Task: estimate the r2SCAN result for Co2NiCu (space group P3m1).
Answer: density of states N(E) averaged over approximately EF ± 0.2 eV 0.632 states/eV per atom, average Fermi velocity 4.427 10⁵ m/s, spin polarisation near the Fermi level -55.20 % and maximum local spin moment 1.887 Bohr magnetons

Task: estimate the r2SCAN+D3(BJ) result for Se2 Sn1 Te2 Ti1 (space group P2/m).
Answer: lattice parameter a 6.408 Å, unit-cell edge length b 3.733 Å and c-axis lattice parameter 6.905 Å

Task: estimate the PBEsol result for Mo1 N3 W2 (space group P-6m2).
Answer: volume 10.0 Å³/atom

Task: estimate the MS0 result for Hf substituting for Ti in Ti2Cr2AlC3 (space group P63/mmc) (8.33% Hf).
Answer: density of states N(E) averaged over approximately EF ± 0.4 eV 0.378 states/eV per atom, spin polarisation near the Fermi level 34.39 %, net spin magnetic moment per cell 23.12 Bohr magnetons and maximum local spin moment 1.997 Bohr magnetons

Task: estimate the HSE06 result for a neutral Ta vacancy in Ta2WGe3Si3 (space group C2) (27-atom cell, from the pure elements) (remark: doubtful: it includes the strain energy of another functional's geometry).
Answer: defect formation enthalpy ΔHf 2.76 eV

Q: What does r2SCAN give for Al4 Au8 Ca3 Sr1 (space group Imm2)?
A: The average distance from Sr to its 8 nearest neighbors is 3.244 Å.

Q: What does r2SCAN give for V substituting for W (site 2 of 2) in WMoS3Se (space group P-6m2) (1 in 6) (remark: doubtful: it includes the strain energy of another functional's geometry)?
A: The substitution energy is -0.20 eV.

Task: estimate the r2SCAN+rVV10 result for Al1 Cu1 Ni1 Ti1 (space group Imm2).
Answer: density of states N(E) averaged over approximately EF ± 0.4 eV 0.484 states/eV per atom